Computed values

According to rigid-ion Morse (force field), Mg3ZnSi2O8 (space group Pmc21) has a volume of 10 Å³ per atom.
At the PBE+D3(BJ) level, orthorhombic AlPN<sub>2</sub> (space group No. 38) shows a calculated band gap of 0.0 eV.
At the r²SCAN level, monoclinic SiGe<sub>5</sub>P<sub>8</sub> (space group No. 6) shows a volume of 23 Å³ per atom.
At the revPBE level, FePd9 (space group P-6m2) (on the lattice of FeCo9) shows a magnetic moment of 0.3 μB per atom.
According to GGA-PBEsol, 1T-vanadium ditelluride (space group No. 164) has a density of states within about 0.2 eV of the Fermi level of 0.733 states/eV per atom, a spin polarisation near the Fermi level of -0.51 % and a largest spin moment on one atom of 0.572 μB.
According to r²SCAN, MnCoPtPd (space group Pmmm) has a magnetic moment of 1.6 μB per atom.
At the GGA-PBEsol level, hexagonal Nb<sub>5</sub>HfN<sub>6</sub> (space group No. 187) shows a density of states within about 0.4 eV of the Fermi level of 0.238 states/eV per atom.
At the HSE06@PBE level, rhombohedral Zn<sub>5</sub>CaO<sub>6</sub> (space group No. 146) shows a calculated band gap of 2.9 eV.
According to PBE+rVV10L, tetragonal TiSnPb<sub>2</sub>O<sub>6</sub> (space group No. 123) has a calculated band gap of 1.8 eV.
At the RPBE level, trigonal Ti<sub>3</sub>HfO<sub>8</sub> (space group No. 156) (remark: doubtful: it includes the strain energy of another functional's geometry) shows a formation energy of -3.0 eV per atom.
According to GGA-PBEsol, monoclinic GeSi<sub>2</sub>N<sub>4</sub> (space group No. 11) (under uniaxial strain of -1.6% in the [010] direction) has a calculated smallest direct gap of 3.788 eV.
According to GFN1-xTB (tight binding), an ultrathin sheet of NbSe<sub>2</sub> (niobium diselenide) (biaxially strained in plane by +1%) (remark: without LO-TO splitting) has a highest zone-center phonon of 257 cm⁻¹.